Calculated properties

4H-SiC, vacancy–phosphorus complex (v_C–P_Si) by DFT (r2SCAN) → minimum energy found with respect to the nearest pair for charge +1 and defect–defect distance 3.61 Å 1.14 eV, minimum energy found with respect to the nearest pair for charge +1 and defect–defect distance 3.62 Å 1.10 eV
β-Ga2O3, titanium–chlorine complex (Ti_Ga–Cl_O) by DFT (r2SCAN) → minimum energy found with respect to the nearest pair for charge +2 and defect–defect distance 3.53 Å -0.34 eV, minimum energy found with respect to the nearest pair for charge +2 and defect–defect distance 3.65 Å -0.39 eV, minimum energy found with respect to the nearest pair for charge +2 and defect–defect distance 4.4 Å -0.31 eV
monoclinic HfO2 (space group No. 14), vacancy–aluminum complex (v_O–Al_Hf) by DFT (r2SCAN) → minimum energy found with respect to the nearest pair for charge +1 and defect–defect distance 3.57 Å 0.99 eV, minimum energy found with respect to the nearest pair for charge +1 and defect–defect distance 3.73 Å 0.95 eV, minimum energy found with respect to the nearest pair for charge +1 and defect–defect distance 3.92 Å 0.81 eV, minimum energy found with respect to the nearest pair for charge +1 and defect–defect distance 4.28 Å 0.78 eV, minimum energy found with respect to the nearest pair for charge +1 and defect–defect distance 4.52 Å 0.88 eV, minimum energy found with respect to the nearest pair for charge +1 and defect–defect distance 4.77 Å 0.89 eV
wurtzite AlN (space group P63mc), Li on Al's site next to Sc on Al's site by DFT (r2SCAN) → minimum energy found with respect to the nearest pair for charge -2 and defect–defect distance 4.37 Å 0.11 eV
wurtzite GaN (space group P63mc), O on N's site next to a vacancy of N by DFT (r2SCAN) → minimum energy found with respect to the nearest pair for charge +4 and defect–defect distance 4.5 Å -0.39 eV
m-ZrO2, vacancy–tantalum complex (v_Zr–Ta_Zr) by DFT (r2SCAN) → minimum energy found with respect to the nearest pair for charge -3 and defect–defect distance 4.56 Å 0.53 eV
wurtzite ZnO, vacancy–silicon complex (v_O–Si_Zn) by DFT (r2SCAN) (remark: Si_Zn–v_O(+4) may not be converged) → minimum energy found with respect to the nearest pair for charge +4 and defect–defect distance 3.23 Å 0.04 eV, minimum energy found with respect to the nearest pair for charge +4 and defect–defect distance 3.79 Å -0.25 eV, minimum energy found with respect to the nearest pair for charge +4 and defect–defect distance 4.57 Å -0.33 eV
diamond cubic Si (space group Fd-3m), B on Si's site next to Sb on Si's site by DFT (r2SCAN) → minimum energy found with respect to the nearest pair for charge 0 and defect–defect distance 3.85 Å 0.16 eV, minimum energy found with respect to the nearest pair for charge 0 and defect–defect distance 4.52 Å 0.27 eV, minimum energy found with respect to the nearest pair for charge 0 and defect–defect distance 5.45 Å 0.29 eV
zincblende GaAs, sulfur–sulfur complex (S_As–S_As) by DFT (r2SCAN) → minimum energy found with respect to the nearest pair for charge +2 and defect–defect distance 5.67 Å -0.10 eV
2H-MoS2, oxygen–chlorine complex (O_S–Cl_S) by DFT (r2SCAN) → minimum energy found with respect to the nearest pair for charge +1 and defect–defect distance 4.44 Å 0.16 eV, minimum energy found with respect to the nearest pair for charge +1 and defect–defect distance 4.77 Å 0.08 eV
c-In2O3, tin–fluorine complex (Sn_In–F_O) by DFT (r2SCAN) → minimum energy found with respect to the nearest pair for charge +2 and defect–defect distance 4.01 Å -0.31 eV, minimum energy found with respect to the nearest pair for charge +2 and defect–defect distance 4.11 Å -0.21 eV, minimum energy found with respect to the nearest pair for charge +2 and defect–defect distance 4.55 Å -0.26 eV
alpha-Al2O3 (space group R-3c), Ca on Al's site next to N on O's site by DFT (r2SCAN) → minimum energy found with respect to the nearest pair for charge -2 and defect–defect distance 3.22 Å -0.81 eV, minimum energy found with respect to the nearest pair for charge -2 and defect–defect distance 3.43 Å -0.96 eV, minimum energy found with respect to the nearest pair for charge -2 and defect–defect distance 3.56 Å -0.69 eV, minimum energy found with respect to the nearest pair for charge -2 and defect–defect distance 3.86 Å -0.60 eV, minimum energy found with respect to the nearest pair for charge -2 and defect–defect distance 4.16 Å -0.47 eV, minimum energy found with respect to the nearest pair for charge -2 and defect–defect distance 4.33 Å -0.65 eV